Computed values

compound	symmetry	case	theory	remark	directionally averaged hole effective mass (harmonic mean) [mₑ]
WMoS3Se	-	sheet, -1.6% uniaxial strain in its plane, at right angles to a shortest lattice vector	GFN1-xTB (tight binding)	doubtful	0.880
WSSe	Cm, No. 8	+1.5% uniaxial strain along [010]	GLLB-SC	-	0.735
ScGa2AlN4	P-42m	-	GLLB-SC	-	1.827
ScNbO$_{4}$ (scandium niobate)	P-4m2, No. 115	at 2 GPa	DFT (PBE)	-	1.373